DFT results

Task: estimate the r²SCAN result for BN (P6_3/mmc).
Answer: density 2.21 g/cm³, energy above competing phases -1220 meV/atom and cohesive energy 6.87 eV/atom
In experiments on it, the density is 2.25 g/cm³ (layered, graphite-like) and the cohesive energy is 6.6 eV per atom (hexagonal).

Task: estimate the r²SCAN result for body-centered cubic Zn.
Answer: density 7.52 g/cm³, cohesive energy 1.36 eV/atom and states at Fermi level 0.299 per eV per atom
In experiments on Zn (P63/mmc), the cohesive energy is 131 kJ/mol, or 1.36 eV per atom (heat of sublimation). In experiments on Zn (distorted hcp, P63/mmc), the density is 7.14 g/cm³ (298 K).

Task: estimate the r²SCAN result for Ti3B2C2 (R-3m).
Answer: resistivity at 300 K 9.1 μΩ cm

Task: estimate the r2SCAN+U+rVV10 result for the (10-11) surface of SrNiO3 (R32) (ISPIN = 1).
Answer: surface energy 1.13 J/m²